Within r2SCAN+rVV10, amorphous In2O3–SnO2 (50.4 mol% In2O3, 49.6 mol% SnO2) (remark: a learned potential made the glass) is found to have a harmonic lattice specific heat C_V at 100 K of 0.162 J/g·K, a harmonic lattice specific heat C_V at 150 K of 0.235 J/g·K, a harmonic lattice specific heat C_V at 200 K of 0.292 J/g·K, a harmonic lattice specific heat C_V at 250 K of 0.334 J/g·K, a harmonic lattice specific heat C_V at 300 K of 0.363 J/g·K and a harmonic lattice specific heat C_V at 400 K of 0.401 J/g·K.
Within r2SCAN+rVV10, amorphous Si0.62Al0.27Ca0.11O0.933N0.548 (remark: a learned potential made the glass) is found to have a harmonic lattice specific heat C_V at 500 K of 0.957 J/g·K and a harmonic lattice specific heat C_V at 600 K of 1.02 J/g·K.